| compound | symmetry | system | theory | remark | result |
|---|---|---|---|---|---|
| Mg6Pd2AlGa | No. 25 | -0.5% uniaxial strain along [010] | GGA-PBEsol | doubtful | strain-induced change in total energy 0.203 meV/atom |
| NaCa2Ga4 | No. 71 | -1.5% biaxial strain in the (100) plane | r²SCAN | doubtful | strain-induced change in total energy 2.374 meV/atom |
| Rb2KAg3Sb2 | No. 166 | +2% biaxial strain in the (10-10) plane, other dimensions held | GGA-PBEsol | - | strain-induced change in total energy 3.530 meV/atom; mean in-plane stress σ∥ (positive = tensile) 0.868 GPa |
| CrB-type vanadium monoboride | - | -2.25% uniaxial strain along [100], other dimensions held | SevenNet-0 (machine-learned potential) | - | strain-induced change in total energy 4.812 meV/atom; uniaxial stress σ (positive in tension) -7.762 GPa |